{"formula": "Na2PbUTe4", "sg": "P2/m", "xc": "r²SCAN+rVV10 shifted to the HSE06 gap", "computed onset–gap separation (E_onset − E_gap) [eV]": 0.46, "lowest photon energy with direct absorption coefficient α_dir ≥ 10 μm⁻¹ [eV]": 2.12, "coefficient of direct absorption for 589 nm light [per μm]": 8.9, "ideal solar cell efficiency for a 0.5 μm thick absorber with direct absorption only [%]": 20.3}